First-principles data

Calculations on Mo2Ru2N (P63/mmc) with r²SCAN yield a calculated density of 10.75 g/cm³, a formation energy with respect to competing phases of -16 meV/atom, an E_coh of 5.99 eV/atom and a total density of states (TDOS) at EF of 0.53 per eV per atom.
With r²SCAN, we obtain for TiNbO4 (P21) a heat of formation of -3.05 eV/atom.
With r2SCAN+rVV10, we obtain for KAlTe2 (R3) a bulk elastic modulus of 15 GPa.
Calculations on the (100) surface of SiSe2 (I-42d) with r2SCAN+rVV10 yield an E_surf of 0.81 J m⁻².
Calculations on GdY17FeGa5O36 (Cm) with r²SCAN yield a cell volume per atom of 13.3 Å³ per atom.
With r²SCAN, we obtain for CsSiC3 (P-3m1) a cell volume per atom of 19.0 Å³ per atom.
Calculations on Mg35Mn4GeO40 (Cm) with r2SCAN+U yield a heat of formation of -2.86 eV/atom.
With GGA-PBEsol, we obtain for Y4Hf6Ga2N5 (C2/m) a heat of formation of -1.31 eV/atom.
With r²SCAN, we obtain for NaTi3Ru2IrAlBi (I-4m2) a heat of formation of -0.75 eV/atom.
With r²SCAN, we obtain for Sc2Ti6WN9 (P1) a cell volume per atom of 9.9 Å³ per atom.
Calculations on VCo2Bi (I4/mmm) with r²SCAN yield a maximum on-site magnetic moment of 1.46 μB, a Js of 0.00 T, a magnitude of the spin polarisation P at the Fermi energy of 0.00 % and a min(E_non-FM) − EFM of -42 meV per magnetic atom.
Calculations on NaO2 (Pnnm) with r2SCAN+rVV10 yield a maximum on-site magnetic moment of 0.31 μB, a Js of 0.00 T and a min(E_non-FM) − EFM of -10 meV per magnetic atom.
Calculations on MgZn2Cl6 (C2/c) with r2SCAN+rVV10 yield a cell volume per atom of 22.7 Å³ per atom.
With r2SCAN+rVV10, we obtain for WMoS4 (P-6m2) a calculated density of 6.24 g/cm³, a formation energy with respect to competing phases of 0 meV/atom and an E_coh of 5.38 eV/atom.
Calculations on MnGa6 (P21/m) with r²SCAN yield a maximum on-site magnetic moment of 2.87 μB, a Js of 0.00 T, a magnitude of the spin polarisation P at the Fermi energy of 0.00 % and a min(E_non-FM) − EFM of -70 meV per magnetic atom.
Calculations on LaNi2H6(10-11) (P6/mmm) with r²SCAN yield a r2SCAN E_ads(H2, molecular) of -0.12 eV.
Calculations on TlBa4InTa2O12(1 0 1) (I41/a) with r²SCAN yield an E_surf of 1.18 J m⁻².
Calculations on the (01-18) surface of Sc2TeS (R3m) with r2SCAN+rVV10 yield an E_surf of 1.02 J m⁻².
Calculations on BiAsS4 (P21) with HSE yield a theoretical lowest direct bandgap of 2.56 eV and a theoretical Eg^SOC of 1.84 eV.
Calculations on Sr3SbBO3 (P63/mmc) with r²SCAN yield a theoretical VBM–CBM gap of 2.59 eV.
Calculations on Ir10Cu2Au16Be12Cd2Al3 (Cm) with r²SCAN yield a bulk elastic modulus of 173 GPa.
Calculations on BiInTe (Pnma) with r2SCAN+rVV10 yield a heat of formation of -0.30 eV/atom.
With r²SCAN, we obtain for CuMgBeAlS4 (P21) a shear modulus of 35 GPa and an elastic modulus (E) of 92 GPa.
Calculations on GaAlS3 (Cc) with r2SCAN+rVV10 yield a calculated density of 2.99 g/cm³, a formation energy with respect to competing phases of 15 meV/atom and an E_coh of 4.23 eV/atom.